First-principles data

DD-RSH-CAM predicts that 2H-CuAlO2 (space group P63/mmc) (-1.5% uniaxial strain along [1-100]) has a computed direct gap Eg,dir of 5.033 eV.
r2SCAN0 predicts that Hg3ZnSTe3 (space group R3m) has a computed direct gap Eg,dir of 1.334 eV.
BEEF-vdW predicts that Ti3Si4C7 (space group R3m) (+2% biaxial strain in the (10-10) plane) has a computed direct gap Eg,dir of 1.224 eV.
HISS+SOC gives Cs2SnCl3I (space group I4mm) a computed direct gap Eg,dir of 2.158 eV.